Simulation summary

Fr2NiH4 (I4/mmm, no. 139), at 3 GPa
functional: HSE06 hybrid DFT
calculated min. direct gap: 2.845 eV
optical transition energy (median): 9.483 eV